First-principles data

Q: What does r2SCAN + T-matrix and Boltzmann transport give for a Ca_Si center in 3C-SiC (defect charge -1, spin moment 1 μB, 1×10²⁰ defects per cm³, phonon-electron scattering not included) (remark: this method missed its lab check on dopants that give free carriers; the defect's scattering is probably a little low; leaves out scattering by the defect's spin or reorientation)?
A: The mean inverse phonon lifetime at 2 THz from defect-induced force-constant changes alone is 0.49 ns⁻¹, the mean inverse phonon lifetime at 3 THz from defect-induced force-constant changes alone is 3.2 ns⁻¹, the mean inverse phonon lifetime at 4 THz from defect-induced force-constant changes alone is 20 ns⁻¹, the mean inverse phonon lifetime at 6 THz from defect-induced force-constant changes alone is 290 ns⁻¹, the mean inverse phonon lifetime at 8 THz from defect-induced force-constant changes alone is 130 ns⁻¹ and the mean inverse phonon lifetime at 12 THz from defect-induced force-constant changes alone is 63 ns⁻¹.